Calculations on a neutral Ge-on-Se antisite in PtGeS2Se [C2/m] (30-atom cell, from the pure elements) with rVV10 yield a formation energy E_f of 1.34 eV. Calculations on a 2D sheet of ordered W₀.₅Mo₀.₅S₁.₅Se₀.₅ [Pm, monoclinic] (thickness 1 layer) with rev-vdW-DF2 (remark: doubtful) yield an electron affinity χ of 4.31 eV. Calculations on a (1 0 0) slab of CaCs₂I₄ [I4/mmm, tetragonal] (t_film = 9.1 Å) with PBEsol yield a surface energy of 0.12 J m⁻². With evGW0@r2SCAN, we obtain for neutral antisite Sc on the Ga sublattice (site 2 of 2) in ordered Sc₀.₃₇₅Ga₀.₃₇₅Al₀.₂₅N [P4̄, tetragonal] (periodic cell with 32 atoms) a theoretical maximum gap around the Fermi energy of 4.328 eV and a theoretical electronic gap between occupied and empty levels of 4.328 eV.